Calculated properties

α-cristobalite SiO2(101) with 4.9 single silanols per nm², Sb atom (in C6H18ClInSbSi2; bonded to 2 Si and In) of the adsorbed product of the step O-InCl2* + Sb(SiMe3)3 → O-InCl(Sb(SiMe3)2)* + SiMe3Cl (earlier: InCl3 monomer binds at O-H and loses Cl as HCl), coverage 0.61 per nm²
functional: r²SCAN ΔSCF on r²SCAN+rVV10 geometries
remark: not checked against measurements; the product may have lower forms; less sure, as electrons probably drifted into a level that the hole pulls down
core-level Sb 3d5/2 binding-energy shift (relative to Sb bonded to 3 Si in gaseous Sb(SiMe3)3): 0.62 eV
final-state (screening) part of the Sb 3d5/2 shift (relative to Sb bonded to 3 Si in gaseous Sb(SiMe3)3): -0.65 eV

MoCl₄* on N(CH₃)₂-precovered Si-terminated t-MoSi₂(112) (4.0 N(CH₃)₂ per nm²), 1.24 nm² cell
functional: RPBE//rev-vdW-DF2
remark: the same calculation in rev-vdW-DF2 missed its lab check on clean surfaces; the surface itself rearranges; a bond is so stretched that an adsorbate may be little more than its pieces; the layer rearranges into a higher form than its reference, and a lower one may exist; an adsorbed state may be short-lived
adsorption energy (negative values indicate binding): 2.85 eV

iridium monosilicide (IrSi) [Pnma], Ge on the Si site (Ge_Si)
functional: RPBE on r²SCAN geometries
remark: not checked against measurements
dissolution energy of Ge with elemental bulk Ge and Si as reference states: 0.78 eV

wurtzite aluminum nitride, K on the Al site (K_Al), charge +1, spin 3/2, about C3v symmetry, nucleus: K with 5 N at 2.33 to 2.92 Å, part of the defect, 2.33 Å from the atom with the most spin
functional: DD-PBE0 on HSE06 geometries
remark: a state with opposed spins is lower; the ground state is unsure; the isotropic part lacks core polarization
³⁹K isotropic hyperfine parameter a: 21.3 MHz
b for ³⁹K (A∥ = a + 2b): -1.71 MHz

(100)-oriented HfF₄ surface, reaction Hf* + 4 F* + 4 CH3COOH(g) → Hf vacancy + Hf(CH3COO)4(g) + 4 HF(g) at a top Hf atom (originally bonded to 6 F), 1.52 nm² cell
functional: RPBE//r²SCAN+rVV10
remark: r2SCAN+rVV10 missed its lab check on which materials etch
total reaction energy per atom removed: 2.21 eV

Cu₂Al₃ [P-3m1], unsupported Ø 0.61 nm nanowire with [0001] axial orientation, made, 10 atoms per repeat, as Al6Cu4
functional: RPBE on rescaled r²SCAN geometries
remark: not checked against measurements; partly reconstructed from the ideal cut
energy ΔE above the bulk crystalline phase (T = 0 K): 0.716 eV per atom
energy relative to bulk, normalised to the nominal surface area (T = 0 K): 1.16 J/m²

surface reaction Al(C₂H₅)I* → AlI* + C₂H₅* on η2 CuAl(001) (Al/Cu termination, b < c < a setting)
functional: harmonic transition-state theory on optB88-vdW//rev-vdW-DF2
remark: the same calculation in rev-vdW-DF2 missed its lab check on barriers
200 °C forward rate constant, log10(k/s⁻¹): 5.3
300 °C forward rate constant, log10(k/s⁻¹): 6.5
400 °C forward rate constant, log10(k/s⁻¹): 7.3
log10(k_rev/s⁻¹) at 300 °C, per site at unit coverages: 5.3

stibnite antimony trisulfide, As interstitial (Asᵢ), in the growth that favours it most, with chemical potentials relative to the elements of 0 eV for As
functional: r²SCAN+rVV10 with HSE06 band edges
remark: a lower state may be missing; an unsure finite-size correction; not checked against measurements
formation energy in the +5 charge state with the Fermi level at the valence band maximum: -1.70 eV

cubic yttrium oxide, F on the O site paired with Ca on the Y site (F_O–Ca_Y), in its lowest form at each charge
functional: DD-r²SCAN
remark: not checked against measurements
acceptor level (0/−) above E_v: 6.14 eV
pressure dependence of the (0/-1) level above E_V, d(E_T − E_V)/dP: 17 meV/GPa
pressure coefficient of E_C − ε(0/-1): 13 meV/GPa

cubic indium phosphide [F-43m], In on the P site (In_P), net spin 2 μB at charge +2 and 3 μB at charge +1
functional: HISS
remark: the spin is unsure; this method missed its lab check
double donor level (2+/+) above E_v: 0.30 eV
double donor level (2+/+) below E_c: 1.43 eV

GaAs(110), with one OH on each top Ga and one H on each top As, reaction O-H* + TiCl4 → O-TiCl3* + HCl (first ligand exchange), 1.35 nm² cell
functional: r²SCAN+rVV10
remark: not checked against measurements
adsorption energy of the reactant before it reacts (negative values mean binding): -1.16 eV
energy of reaction between isolated reactants and isolated products: -0.64 eV
reaction energy for the lowest-energy site found, between separated reactants and separated products: -0.75 eV
reaction energy from separated reactants to adsorbed products, before desorption: -0.96 eV
energy cost of desorbing the gaseous product from the surface: 0.32 eV

La- and Mo-codoped o-ZrO₂ (Pca2₁), La at 12.5% and Mo at 6.25% of the cation sublattice, stress-free, one quasi-random Zr26La4Mo2O64 cell, single domain, axis 1 the long one and 3 along the polarization as counted from fluorite
functional: r²SCAN+rVV10
remark: not checked against measurements
effective d33,f of a film clamped by its substrate, along c: -6.99 pm/V

formation of Ni(CH₂CHCH₂)(CH₂CHCH)* and H* from Ni(CH₂CHCH₂)₂* on the Ni/Si-terminated NiSi(111) slab at an initial coverage of 2.6 Si* per nm², 1.16 nm² cell
functional: harmonic transition-state theory on rev-vdW-DF2
remark: this method missed its lab check on clean surfaces' barriers; the barrier may be too low, as DFT didn't follow the whole path; may be too fast, as any rise to the separated fragments isn't counted
200 °C forward rate constant, log10(k/s⁻¹): 0.0
300 °C forward rate constant, log10(k/s⁻¹): 2.2
400 °C forward rate constant, log10(k/s⁻¹): 3.8
log10 of the reaction probability per incident gas molecule at 300 °C: -0.4

cubic scandium oxide, Sc vacancy defect paired with N on the O site (v_Sc–N_O), charge +4, C1 symmetry, local vibrational mode: the highest of 5 found about its light atoms
functional: RPBE at r²SCAN's lattice
remark: its lab check passed, but had no case like this
harmonic frequency: 1453 cm-1

reaction Ti(C6H6)2(g) + 6 Al(CH3)2Cl(g) + 9/2 H2(g) → Al3Ti(s) + 3 Al(CH3)Cl2(g) + 2 C6H6(g) + 9 CH4(g)
functional: optB88-vdW//rev-vdW-DF2
remark: this method missed its lab check, putting depositions too far uphill
electronic reaction energy ΔE_r: -6.48 eV
free energy change of the reaction at 200 °C, 1 bar of each gas: -6.20 eV
free energy change of the reaction at 300 °C, 1 bar of each gas: -6.30 eV
free energy change of the reaction at 400 °C, 1 bar of each gas: -6.37 eV

the aqueous cleavage of the Si-O bond of Si(OSiH3)3-OH (a cluster model of SiO2) by water (helped by NH3), 3 further explicit waters, etchant at 1 mol/L, associative path
functional: ωB97M-V/C-PCM//B3LYP-D4
remark: this method missed its lab check
relative free energy of the product complex (PC) at 25 °C, with the sum of the isolated reactants set to zero: 19.1 kJ mol⁻¹

β-Si₃N₄(0001) (clean surface), etch step PF3(g) → F (on 1 Si) + PF2 (on 1 N and 1 Si) (PF3 breaking its P-F bond), 1.50 nm² cell
functional: r²SCAN+rVV10
remark: the surface is metastable, as it has a lower form
energy of the highest occupied state of the initial slab, referenced to vacuum: -6.21 eV
E_LUMO − E_vac of the slab before reaction: -3.34 eV
outward supercell dipole with surface-bound products minus that of the starting surface: 0.08 e Å

amorphous Ga-Zn-O with Ga:Zn = 1:2, Zn atom (bonded to 4 O; 3.81 Å from the defect) at an O vacancy holding one H (charge -1; as H on metal; the missing O was bonded to 4 Zn; nearest metals Zn at 1.8 Å, Zn at 1.8 Å, Zn at 2.0 Å, Zn at 2.2 Å and Ga at 3.1 Å)
functional: LAK on r²SCAN geometries
remark: such values missed their lab check; a learned potential made the glass; it may ionize in a larger cell; metals trap two of the electrons, and in HSE06 such forms are almost never as stable as charge +1
⁶⁷Zn C_Q: -4.1 MHz

single Zr atom adsorbed on Au(111)
functional: transition-state theory on RPBE with r²SCAN+rVV10's prefactor
remark: the same calculation in r2SCAN+rVV10 missed its lab check on barriers; the adatom is metastable, as it's lower once it enters or rearranges the surface; the prefactor is assumed, and may be tenfold off; only a scale, as the barrier is under 3 kT
adatom-surface atom exchange rate per path at 100 °C: 3.5e+11 s⁻¹
adatom-surface atom exchange rate per path at 250 °C: 7.1e+11 s⁻¹
adatom-surface atom exchange rate per path at 400 °C: 1e+12 s⁻¹

a shorted capacitor of polar (Pca21) Hf0.5Zr0.5O2 (001) between Si-ended CoSi2(001) electrodes, 8 cation planes thick, ordered alloy, fluorite-type CoSi2 strained to fit the film, abrupt single-domain model, polarization counted from cubic fluorite, with 1/2 O removed and 1/2 N added for each outermost cation at its top interface, polarized away from the top interface, planes counted from the interface that the polarization points away from
functional: r²SCAN+rVV10
remark: not checked against measurements; the electrode is strained by up to 5.1%
electronic density of states D(E_F) in cation layer 1: 0.049 per eV per cation
electronic density of states D(E_F) in cation layer 2: 0.0025 per eV per cation
electronic density of states D(E_F) in cation layer 3: 0.00021 per eV per cation
electronic density of states D(E_F) in cation layer 4: 1.2e-05 per eV per cation
electronic density of states D(E_F) in cation layer 5: 3.4e-05 per eV per cation
electronic density of states D(E_F) in cation layer 6: 0.00046 per eV per cation

bixbyite In2O3 [Ia-3], Ga on In's site next to a vacancy of In, on the In site with 6 O neighbours at a mean 2.19 Å and the In site with 6 O neighbours at a mean 2.19 Å, net spin 3 μB at charge +2 and 2 μB at charge +1
functional: hybrid DFT (HSE06)
remark: the same atoms are lower as another defect; the carrier changes its orbital on the way; from an extrapolated curve; such barriers missed their lab check, and real ones can be far lower
classical electron capture barrier at charge +2 from the configuration coordinate diagram: 0.19 eV

HI* → H* + I* on Co/Si-terminated CoSi₂(110)
functional: RPBE//rev-vdW-DF2
E_a from the adsorbed reactant: 0.14 eV
apparent activation energy relative to the gas-phase reactant: 0.06 eV

hydroxylated monoclinic HfO₂(-111) with terminal and bridging OH densities of 2.3 and 2.3 nm⁻² respectively, band of the Hf-O stretch of O bonded to Hf and Si (one mode per cell) at the reacting site after the step O-H* + SiMe3Cl → O-SiMe3* + HCl, 1.3 nm² cell
functional: DFT (PBEsol)
remark: not checked against measurements; the product may have lower forms; less sure, as it couples to atoms that were held
absolute IR intensity A per cell (E-field perpendicular to the surface): 8.4 km/mol

wurtzite Al₀.₆₇Sc₀.₃₃N(0001) capacitor with short-circuited Pd(001) electrodes, 8 cation planes thick, ordered alloy with zigzag chains of the rarer cation, fcc Pd strained to fit the film, abrupt single-domain model, planes counted from the interface that the polarization points away from
functional: r²SCAN+rVV10
remark: not checked against measurements; the electrode is strained by up to 6.7%; an electrode reconstructed
mean QTAIM charge of the cations in cation plane 1: 2.21 e
mean QTAIM charge of the cations in cation plane 2: 2.23 e
mean QTAIM charge of the cations in cation plane 3: 2.23 e
mean QTAIM charge of the cations in cation plane 4: 2.23 e
mean QTAIM charge of the cations in cation plane 5: 2.23 e
mean QTAIM charge of the cations in cation plane 6: 2.22 e